one-shot HSE06 on r2SCAN+rVV10 orbitals and geometries run on freestanding (101)-oriented tetragonal ZrO2 (P42/nmc) thin film with a thickness of 6 cation layers, unpassivated, 1 substitutional Al on Zr and 1 F on O per 45 Å² cell in cation layer 1 from the surface, orientation indexed to a = 3.6 Å, b = 3.6 Å, c = 5.2 Å (remark: the same calculation in r2SCAN+rVV10 missed its lab check) finished: E_seg (referenced to the film center, negative if favorable) = -1.067 eV per Al